DFT results

compound  space group  method  total magnetic moment per atom [μB/atom]
Rb3Au3P2  R-3m  DFT-PBEsol  0.00
Cs2TeSe3  Cm  r2SCAN+rVV10  0.00
Na6YBi3  Immm  r2SCAN+rVV10  0.00
Sr3Sc2O5Cl2  I4/mmm  r2SCAN+rVV10  0.00
cubic Cs4(N3)3Br  No. 204  DFT-PBEsol  0.00
MoSi2-type Ti2Zn  I4/mmm  DFT-r2SCAN  0.00
Nb4HTe2  P-4m2  r2SCAN+rVV10  0.00
low-temperature orthorhombic NaCN  Pmmn  DFT-HSE06  0.00